First-principles data

WTa5Ti2 (space group P-4m2, No. 115) | EAM (force field) | shear modulus (Hill average) 60.37 GPa | Young's modulus (Hill average) 161.5 GPa | elastic constant C11 318.1 GPa | elastic constant C12 99.70 GPa | elastic constant C13 93.06 GPa | elastic constant C33 285.3 GPa
Zr2TiS2Se4 (space group P3m1, No. 156), (0001) biaxial strain, ε = +1% | LDA | computed band gap 0.00 eV
LuFeSi (space group P-62m) | r2SCAN+SOC | density of states within about 0.2 eV of the Fermi level 0.709 states/eV per atom | largest spin moment on one atom 2.689 μB | largest orbital moment on one atom, in size 0.058 μB
ordered Cd0.125Zn0.875Te (space group P3m1, No. 156) | HSE06 | computed smallest direct gap 1.875 eV